Calculated properties

r2SCAN gives two H trapped at one O vacancy in amorphous InGaZnO$_{4}$ (remark: a learned potential made the glass; not checked against measurements) a σ(ΔE) over sites per H for vacancy filling from H$_{2}$(g), q$_{empty}$ = 0, q$_{filled}$ = 0, E$_{F}$ = E$_{CBM}$ of 0.16 eV and a σ(ΔE) over sites per H for vacancy filling from H$_{2}$(g), q$_{empty}$ = +2, q$_{filled}$ = 0, E$_{F}$ = E$_{CBM}$ of 0.24 eV.
rev-vdW-DF2//r2SCAN+rVV10 predicts that H2O adsorbed on a full inhibitor layer of butanethiol (bound by BuSH → C4H9* + S* + ½ H2; 2.7 per nm²) on bare W(110) (1.48 nm² cell) (remark: r2SCAN+rVV10 missed its lab check on layers' densities and losses; includes a rearrangement of the surface) has a molecular E$_{ads}$, negative for exothermic adsorption of -0.45 eV.
r2SCAN+rVV10//rev-vdW-DF2 gives the reaction SiH3SiH* → SiH3* + SiH* on Ni-terminated δ-Ni2Si(100) (axes b < a < c) (remark: the same calculation in rev-vdW-DF2 missed its lab check) a forward barrier E$_{a}$,fwd, referenced to the adsorbed reactant of 0.32 eV.
r2SCAN+rVV10 predicts that one potassium atom on free-standing graphene with a six-atom hole (one ring) whose 6 rim atoms each carry one fluorine atom (remark: this method missed its lab check) has a binding energy at the most stable site, relative to the free atom (positive = bound) of 1.81 eV, a transition-state energy relative to the isolated atom, for passage through the sheet of 0.19 eV, an energy relative to bulk K at its deepest site of -0.89 eV, an energy relative to bulk K at the transition state for passing through of 1.11 eV, an energy at the most stable site relative to an adatom on the pristine sheet of -0.35 eV and a transition-state energy for passing through the sheet, relative to an adatom on the pristine sheet of 1.65 eV.